{"formula": "Ga2Al3BAs6", "sg": "Pm", "case": "Si substituting for Ga (site 2 of 2), 1 in 4", "xc": "DFT-r2SCAN", "remark": "doubtful", "substitution energy [eV]": 1.54}
{"formula": "rhombohedral ordered Sn0.5Ge0.5", "sg": "R3m, #160", "case": "Sb_Sn defect (site 1 of 4), substituted fraction x = 1/16", "xc": "DFT-PBEsol", "density of states within about 0.4 eV of the Fermi level [states/eV per atom]": 0.161}
{"formula": "monoclinic Pd2NiAu3Sn6", "sg": "C2/m, #12", "xc": "DFT-r2SCAN", "volume [Å³ per atom]": 20.7}
{"formula": "Nb6C5N", "sg": "P-31m", "case": "neutral C interstitial, 36-atom cell", "xc": "DFT-r2SCAN", "largest shift of a host atom [Å]": 0.351}
{"formula": "ZrPd2In", "case": "film with its surfaces parallel to the (110) planes, about 7 Å thick, with lead in place of the outermost indium", "xc": "DFT-HSE06", "calculated band gap [eV]": 0.00}
{"formula": "tetragonal ZrV4Ru5", "sg": "P4/mmm, #123", "xc": "MACE-MPA-0 (machine-learned potential)", "energy of formation [eV per atom]": -0.30}
{"formula": "LaAuSi", "sg": "P63/mmc", "xc": "DFT-HSE06", "density of states within about 0.4 eV of the Fermi level [states/eV per atom]": 0.383, "shear modulus (Hill average) [GPa]": 48.73, "Young's modulus (Hill average) [GPa]": 124.6, "elastic constant C11 [GPa]": 186.7, "elastic constant C12 [GPa]": 63.71, "elastic constant C13 [GPa]": 63.89}
{"formula": "orthorhombic Na3Ca2TaO6", "sg": "Fddd, #70", "case": "V_Ca^{0} defect, 24-atom cell, μ_i = μ_i(pure element)", "xc": "BLYP", "remark": "doubtful: it includes the strain energy of another functional's geometry", "defect formation energy [eV]": 8.84}
{"formula": "trigonal KLi2LuSb2(11-20) slab", "sg": "P-3m1, #164", "case": "4.6 Å slab", "xc": "DFT-PBEsol", "electron affinity [eV]": 2.73}
{"formula": "hexagonal close-packed tin(11-20) slab", "case": "10.1 Å slab", "xc": "PET-OMAD-S (machine-learned potential)", "surface energy [J/m²]": 0.42, "expt.": "Sn (phase not stated): mean surface energy = 0.68 J/m² (at melting point)"}
{"formula": "AuAsTe", "sg": "P-1", "case": "neutral H interstitial, 30-atom cell, from the pure elements", "xc": "DFT-HSE06", "remark": "doubtful: it includes the strain energy of another functional's geometry", "defect formation energy [eV]": 0.54}
{"formula": "monoclinic CoPdNi3", "sg": "Cm, #8", "xc": "DFT-HSE06", "calculated band gap [eV]": 0.00}
{"formula": "rhombohedral KIBr2", "sg": "R-3m, #166", "case": "Te_Br defect, substituted fraction x = 1/14", "xc": "DFT-HSE06", "remark": "doubtful", "calculated widest gap near the Fermi level [eV]": 0.998}
{"formula": "tetragonal Co8Ga", "sg": "I4/mmm, #139", "case": "Zn_Co defect (next to 11 Co and 1 Ga), 12.5% Zn doping", "xc": "vdW-DF2", "density of states within about 0.4 eV of the Fermi level [states/eV per atom]": 1.067, "spin polarisation near the Fermi level [%]": -61.07, "net spin moment of the cell [μB]": 9.798, "largest spin moment on one atom [μB]": 1.447}
{"formula": "tetragonal Co3Pt4Cu(110) slab", "sg": "P4/mmm, #123", "case": "9.5 Å slab", "xc": "DFT-r2SCAN", "density of states within about 0.2 eV of the Fermi level [states/eV per atom]": 0.719, "spin polarisation near the Fermi level [%]": -52.56, "largest spin moment on one atom [μB]": 2.262}
{"formula": "tetragonal YPtAg2(100) slab", "sg": "I4/mmm, #139", "case": "8.0 Å slab", "xc": "DFT-HSE06", "work function [eV]": 3.76}
{"formula": "FeSi-type ruthenium monosilicide", "sg": "P213, #198", "case": "Br_Ru defect, substituted fraction x = 1/16", "xc": "DFT (LDA)", "remark": "doubtful: it includes the strain energy of another functional's geometry", "substitution energy [eV]": 4.91}
{"formula": "orthorhombic calcium hafnate", "sg": "Imma, #74", "case": "V_Ca^{0} defect, supercell size: 30 atoms", "xc": "DFT-HSE06", "calculated widest gap near the Fermi level [eV]": 4.206, "calculated gap between filled and empty levels [eV]": 0.000, "net spin moment of the cell [μB]": 2, "largest spin moment on one atom [μB]": 0.686}
{"formula": "tetragonal Li2BaAs2", "sg": "I4/mmm, #139", "case": "Li_As^{0} defect, 45-atom cell, μ_i = μ_i(pure element)", "xc": "SCAN+rVV10", "remark": "doubtful: it includes the strain energy of another functional's geometry", "defect formation energy [eV]": 2.07}
{"formula": "ScPt2Ag", "sg": "I4/mmm", "case": "Hf substituting for Sc, 1 in 8", "xc": "DFT-r2SCAN", "lattice constant a [Å]": 4.120, "lattice constant c [Å]": 7.771, "mean distance from the doped site to its 12 nearest neighbours [Å]": 2.857, "change in volume per atom [%]": 0.113}
{"formula": "tetragonal Nb6MoRu(100) slab", "sg": "I4/mmm, #139", "case": "9.1 Å slab", "xc": "DFT-HSE06", "remark": "doubtful: it includes the strain energy of another functional's geometry", "surface energy [J/m²]": 2.66}
{"formula": "trigonal AgCu8In3", "sg": "P3m1, #156", "case": "Ge_In defect (next to 3 Ag, 12 Cu and 1 In), substituted fraction x = 1/9", "xc": "MACE-MPA-0 (machine-learned potential)", "substitution energy [eV]": 0.58}
{"formula": "tetragonal YNiSiN(100) slab", "sg": "P4/nmm, #129", "case": "5.4 Å slab", "xc": "r²SCAN+rVV10", "remark": "doubtful", "density of states within about 0.2 eV of the Fermi level [states/eV per atom]": 0.488}
{"formula": "cubic Ra2ScPtO6", "sg": "Fm-3m, #225", "case": "N_O defect, substituted fraction x = 1/24", "xc": "DFT-r2SCAN", "substitution energy [eV]": 4.18}
{"formula": "InGa5Al2N8", "sg": "P3m1", "case": "neutral Cu interstitial, 48-atom cell, from the pure elements", "xc": "DFT (LDA)", "remark": "doubtful: it includes the strain energy of another functional's geometry", "defect formation energy [eV]": 3.84}
{"formula": "orthorhombic Mg2HgZn2Te5", "sg": "Imm2, #44", "xc": "r²SCAN+rVV10", "mean electron mass [electron masses]": 0.13}
{"formula": "cubic TiRuFeGe(110) slab", "sg": "F-43m, #216", "case": "6.2 Å slab", "xc": "DFT-r2SCAN", "remark": "doubtful", "surface energy [J/m²]": 2.18}
{"formula": "PdSbF6", "sg": "Fm-3m", "case": "(001) surface, 8.3 Å film", "xc": "DFT-r2SCAN", "surface energy [J/m²]": 0.11}
{"formula": "rhombohedral La2RhSe", "sg": "R-3m, #166", "xc": "DFT-PBEsol", "lowest optical phonon at the zone centre (negative if imaginary) [cm⁻¹]": 76.44}
{"formula": "tetragonal Sc8AsP3Sb4", "sg": "I4/mmm, #139", "xc": "r²SCAN+SOC", "energy of formation [eV per atom]": -1.30}
{"formula": "monoclinic K2CaBr4(100) slab", "sg": "C2/m, #12", "case": "6.1 Å slab", "xc": "DFT-HSE06", "electron affinity [eV]": 1.50}
{"formula": "BaCu2Al", "sg": "R-3m", "case": "(10-10) surface, 6.2 Å film", "xc": "MACE-MPA-0 (machine-learned potential)", "surface energy [J/m²]": 0.89}